DFT results

At the r²SCAN+rVV10 level, (2,4-dimethylpentadienyl)(ethylcyclopentadienyl)ruthenium adsorbed on a full inhibitor layer of bis(dimethylamino)dimethylsilane (bound by SiMe2(NMe2)2 → SiC6H17N2* + ½ H2; 1.9 per nm²), less one molecule per cell, on clean ruthenium (0001) surface (1.57 nm² periodic slab model) (remark: not checked against measurements) shows a molecular adsorption energy (negative if bound) of -1.38 eV.

According to r²SCAN+rVV10, (dimethylamino)trimethylsilane adsorbed on bare tetragonal W2N(001), of the β-Mo2N type (1.46 nm² cell) (remark: not checked against measurements; the slab has a lower form) has a molecular adsorption energy (negative if bound) of -1.76 eV.

According to r²SCAN+rVV10, RuO4 adsorbed on a full inhibitor layer of HCOOH (bound by HCOOH + OH* → CHO2* + H2O; 1.4 per nm²) on SiOCH, modeled as methylated amorphous SiO2 with 2.8 Si-CH3 and 1.4 OH per nm² (1.45 nm² periodic slab model) (remark: not checked against measurements; one patch of a glass that a learned potential made; the slab may have a lower form) has a molecular adsorption energy (negative if bound) of -0.56 eV.

According to r²SCAN+rVV10, tricarbonyl(trimethylenemethane)ruthenium adsorbed on a full inhibitor layer of (dimethylamino)trimethylsilane (bound by SiMe3(NMe2) + H* → SiC3H9* + C2H7N; 2.7 per nm²) on native oxide of molybdenum, modeled as amorphous MoO3 with 4.1 OH per nm² (1.46 nm² periodic slab model) (remark: not checked against measurements; one patch of a glass that a learned potential made) has a molecular adsorption energy (negative if bound) of -0.51 eV.

According to optB88-vdW//r²SCAN+rVV10, tricarbonyl(trimethylenemethane)ruthenium adsorbed on a full inhibitor layer of pivalic acid (bound by tBuCOOH → C5H9O2* + ½ H2; 3.9 per nm²), less one molecule per cell, on bare TiN(100) (1.78 nm² cell) (remark: not checked against measurements) has a molecular adsorption energy (negative if bound) of -0.58 eV.

At the HSE06-D3(BJ)//r²SCAN+rVV10 level, Mo(CO)6 adsorbed on amorphous Si3N4 slab terminated by F (4.3 per nm²) and NH (4.3 per nm²) (1.16 nm² periodic slab model) (remark: not checked against measurements; one patch of a glass that a learned potential made; the slab has a lower form) shows a molecular adsorption energy (negative if bound) of -0.70 eV.

According to rev-vdW-DF2//r²SCAN+rVV10, MoCl5 adsorbed on a full inhibitor layer of aniline (bound by aniline → C6H6N* + ½ H2; 2.6 per nm²), less one molecule per cell, on clean molybdenum (110) surface (1.54 nm² periodic slab model) (remark: not checked against measurements) has a molecular adsorption energy (negative if bound) of -5.90 eV.

According to r²SCAN+rVV10, methoxo(methyl)bis(methylcyclopentadienyl)hafnium adsorbed on a full inhibitor layer of bis(dimethylamino)dimethylsilane (bound by SiMe2(NMe2)2 + H* → SiC4H12N* + C2H7N; 1.7 per nm²), less one molecule per cell, on OH-terminated amorphous HfO2 (6.7 OH nm⁻²) (1.19 nm² periodic slab model) (remark: not checked against measurements; one patch of a glass that a learned potential made) has a molecular adsorption energy (negative if bound) of -1.40 eV.

According to optB88-vdW//r²SCAN+rVV10, MoCl5 adsorbed on a full inhibitor layer of benzotriazole (bound by benzotriazole + OH* → C6H4N3* + H2O; 3.6 per nm²), less one molecule per cell, on OH-terminated amorphous Al2O3 (7.2 OH nm⁻²) (1.11 nm² periodic slab model) (remark: not checked against measurements; one patch of a glass that a learned potential made; the slab has a lower form) has a molecular adsorption energy (negative if bound) of -1.64 eV.

At the r²SCAN+rVV10 level, MoCl5 adsorbed on a full inhibitor layer of hexanethiol (bound by HexSH → C6H13S* + ½ H2; 6.1 per nm²) on bare W(110) (1.48 nm² cell) (remark: not checked against measurements; the adsorbed precursor is ionized, so this holds only at about one per cell) shows a molecular adsorption energy (negative if bound) of -1.41 eV.

According to rev-vdW-DF2//r²SCAN+rVV10, Hf(NO3)4 adsorbed on a full inhibitor layer of acetylacetone (enol) (bound by Hacac → C5H7O2* + ½ H2; 2.7 per nm²), less one molecule per cell, on bare Cu(111) (1.48 nm² cell) (remark: not checked against measurements) has a molecular adsorption energy (negative if bound) of -1.39 eV.

According to rev-vdW-DF2//r²SCAN+rVV10, (dimethylamino)trimethylsilane adsorbed on OH-terminated amorphous InGaZnO4 (6.9 OH nm⁻²) (1.16 nm² periodic slab model) (remark: not checked against measurements; one patch of a glass that a learned potential made; the slab has a lower form) has a molecular adsorption energy (negative if bound) of -0.89 eV.

At the rev-vdW-DF2//r²SCAN+rVV10 level, MoF6 adsorbed on model native oxide of W: a-WO3, 4.1 OH nm⁻² (1.46 nm² periodic slab model) (remark: not checked against measurements; one patch of a glass that a learned potential made) shows a molecular adsorption energy (negative if bound) of -0.39 eV.

According to optB88-vdW//r²SCAN+rVV10, bis(2,4-dimethylpentadienyl)ruthenium adsorbed on Si(100) (2×1) reconstructed surface with every dimer atom capped by one H (1.18 nm² periodic slab model) (remark: not checked against measurements; crowded by its periodic images) has a molecular adsorption energy (negative if bound) of -0.80 eV.

At the r²SCAN+rVV10 level, H2O adsorbed on a full inhibitor layer of (dimethylamino)trimethylsilane (bound by SiMe3(NMe2) → SiC5H14N* + ½ H2; 1.8 per nm²) on bare Pt(111) (1.67 nm² cell) (remark: this method missed its lab check on layers' densities and losses) shows a molecular adsorption energy (negative if bound) of -0.42 eV.

At the r²SCAN+rVV10 level, MoCl5 adsorbed on a full inhibitor layer of acetic acid (bound by AcOH + OH* → C2H3O2* + H2O; 3.8 per nm²) on disordered RuO2 layer on Ru(0001), with 3.8 OH per nm² (a model of ruthenium's native oxide) (1.57 nm² cell) (remark: not checked against measurements; its electronic state is in doubt; one patch of a glass that a learned potential made) shows a molecular adsorption energy (negative if bound) of -1.52 eV.

According to ωB97M-V//r²SCAN+rVV10, dimethylbis(methylcyclopentadienyl)hafnium adsorbed on hydroxylated m-ZrO2(-111) surface (4.5 bridging OH/nm²) (1.33 nm² periodic slab model) (remark: not checked against measurements) has a molecular adsorption energy (negative if bound) of -1.24 eV.

At the r²SCAN+rVV10 level, H2 adsorbed on wurtzite CoO(0001) with 5.7 bridging OH per nm² (a model of cobalt's native oxide), carrying the product of MoCl5 → MoCl4* + Cl* (1.40 nm² cell) (remark: not checked against measurements; the precursor's own reaction is doubtful) shows a molecular adsorption energy (negative if bound) of -0.16 eV.

At the RPBE//r²SCAN+rVV10 level, H2 adsorbed on bare NiSi(010) surface, indexed in Pnma with b as the shortest axis (1.13 nm² periodic slab model) (remark: not checked against measurements; the slab has a lower form) shows a molecular adsorption energy (negative if bound) of 0.02 eV.